- Si(100)-(2×1) with two H atoms per dimer, one at each end, O atom (in C4H10O2Sb; bonded to C and Sb; one of 2 alike) of the adsorbed product of the step Si-H* + Sb(OEt)3 → Si-Sb(OEt)2* + EtOH, coverage 0.85 per nm²: r2SCAN on r2SCAN+rVV10 geometries (remark: the product may have lower forms; less sure, as electrons probably drifted into a level that the hole pulls down) q_Bader(O) with the core hole (hole charge included) -0.72 e, Bader electrons gained by the adsorbate upon core-hole creation (overestimates the charge transfer) 0.31
- 4H-SiC, complex of Ga on the Si site and O on the C site, 4H polytype, charge -1, on the C site with 4 Si at 1.89 Å and the Si site with 4 C at 1.89 to 1.90 Å, atom: O with 2 Si at 1.67 to 1.68 Å and 1 Ga at 2.25 Å, part of the defect: DFT (r2SCAN) O Bader charge q (ground state) -1.67 e